| formula | case | theory | result |
|---|---|---|---|
| gaseous AlBr3(CO)⁺ | doublet, cation of: tribromo(carbonyl)aluminium | ωB97X-D3(BJ) | smallest aluminum–bromine internuclear separation (central atom to ligand) 2.178 Å; largest Al–Br separation between centre and ligand 2.301 Å; Al–C interatomic distance 2.150 Å; smallest angle between two Al–Br bonds at the same Al atom 79 deg; maximum Br-Al-Br angle 132 deg; narrowest Br–Al–C angle 102 deg |
| gaseous AlBr3(SMe2) | name: tribromo(dimethyl sulfide)aluminium | ωB97X-D3(BJ) | smallest aluminum–bromine internuclear separation (central atom to ligand) 2.260 Å; largest Al–Br separation between centre and ligand 2.271 Å; Al–S interatomic distance 2.361 Å; smallest angle between two Al–Br bonds at the same Al atom 115 deg; maximum Br-Al-Br angle 119 deg; narrowest Br–Al–S angle 100 deg |